Simulation summary

Formula	Theory	Remark	Segregation energy from the same defect in bulk RhAl (negative if bound) [eV]
diffusion of the interstitial H along the Σ5 (310)[001] symmetric tilt grain boundary in CsCl-type RhAl	PBEsol	not checked against measurements	-1.42